DFT results

orthorhombic CrCoNiRh (space group Pmmm)
functional: DFT (r2SCAN)
plasma energy: 4.72 eV
root mean square (RMS) electron velocity on the Fermi surface: 3.93 ×10⁵ m/s
ρλ: 9.53 ×10⁻¹⁶ Ω m²
lowest plasma frequency ω_p: 4.55 eV
largest principal plasma frequency: 5.02 eV
product of bulk resistivity and mean free path (ρ_0λ) along the optimal axis: 8.84 ×10⁻¹⁶ Ω m²